DFT results

KGdYCl4 (P1) by r2SCAN => shear modulus 18 GPa, Young's modulus (Y) 45 GPa
SrScZrN₃ (strontium scandium zirconium nitride) (P2₁/m, #11) by r2SCAN => mean atomic volume 13.5 A^3/atom
CrNbO₅ (chromium niobium oxide) (P2₁/c, #14) by r2SCAN+U+rVV10 (remark: the magnetic order is undecided) => total magnetic moment per atom 0.14 μB per atom
B20 CrGe (P213) by PBEsol => total magnetic moment per atom 0.36 μB per atom